Computed values

Pb3Sn2S5 (C2/m) was studied in GGA-PBEsol (remark: doubtful: the gap is so narrow that the bands may be crossed or inverted), where its calculated smallest direct gap equals 0.022 eV.